crystal & symmetry & system & functional & remark & result \\
\hline
ortho-II Ba$_4$Y$_2$Cu$_6$O$_{13}$ & - & native O interstitial & DFT (r2SCAN) & - & binding energy (BE) of one additional O atom 1.02 eV; partial atomic volume of a single added O atom -0.7 Å³; change in total magnetic moment of the cell on adding one O atom 0.01 μ_B; abs(ΔV) for one added O atom 0.7 Å³ \\
tetragonal Ba$_4$Sm$_2$Cu$_5$SbO$_{14}$ & No. 127 & native O interstitial & DFT (r2SCAN) & 4f moments left out & binding energy (BE) of one additional O atom 1.15 eV; partial atomic volume of a single added O atom -0.1 Å³; change in total magnetic moment of the cell on adding one O atom 0.00 μ_B; abs(ΔV) for one added O atom 0.1 Å³ \\
hexagonal Hf$_5$Ir$_3$B & No. 193 & O interstitial defect & DFT-PBEsol & - & binding energy (BE) of one additional O atom 3.08 eV; partial atomic volume of a single added O atom 8.3 Å³; change in total magnetic moment of the cell on adding one O atom 0.00 μ_B \\
orthorhombic Ti$_3$B$_4$ & No. 71 & O interstitial defect & DFT (r2SCAN) & - & binding energy (BE) of one additional O atom 2.43 eV; partial atomic volume of a single added O atom 6.8 Å³; change in total magnetic moment of the cell on adding one O atom 0.00 μ_B \\
trigonal Sc$_3$O & No. 164 & native O interstitial & DFT (r2SCAN) & - & binding energy (BE) of one additional O atom 6.29 eV; partial atomic volume of a single added O atom -4.3 Å³; change in total magnetic moment of the cell on adding one O atom 0.00 μ_B \\
trigonal Ti$_{15}$VSi$_8$ & No. 164 & O interstitial defect & DFT (r2SCAN) & - & binding energy (BE) of one additional O atom 2.95 eV; partial atomic volume of a single added O atom 9.4 Å³; change in total magnetic moment of the cell on adding one O atom 0.24 μ_B \\
tetragonal Ba$_3$ZnO$_4$ & No. 123 & native O interstitial & DFT (r2SCAN) & - & binding energy (BE) of one additional O atom 0.76 eV; partial atomic volume of a single added O atom 10.8 Å³; change in total magnetic moment of the cell on adding one O atom 0.00 μ_B \\
Zr5Ge2Si & I4/mcm & interstitial O & DFT (r2SCAN) & - & binding energy (BE) of one additional O atom 4.49 eV; partial atomic volume of a single added O atom 11.0 Å³; change in total magnetic moment of the cell on adding one O atom 0.00 μ_B \\
hexagonal Hf$_5$CuGe$_3$ & No. 193 & O interstitial defect & DFT (r2SCAN) & - & binding energy (BE) of one additional O atom 2.55 eV; partial atomic volume of a single added O atom 12.4 Å³; change in total magnetic moment of the cell on adding one O atom 0.00 μ_B \\
hexagonal Ti$_4$GaGe & No. 174 & O interstitial defect & DFT (r2SCAN) & - & binding energy (BE) of one additional O atom 4.58 eV; partial atomic volume of a single added O atom 5.4 Å³; change in total magnetic moment of the cell on adding one O atom 0.70 μ_B \\
orthorhombic Cs$_5$SbO$_5$ & No. 33 & native O interstitial & DFT (r2SCAN) & - & binding energy (BE) of one additional O atom 1.19 eV; partial atomic volume of a single added O atom 32.4 Å³; change in total magnetic moment of the cell on adding one O atom 0.00 μ_B \\
hexagonal Zr$_2$Sn & No. 194 & O interstitial defect & DFT (r2SCAN) & in a cell of 18 atoms & binding energy (BE) of one additional O atom 3.98 eV; partial atomic volume of a single added O atom 23.6 Å³ \\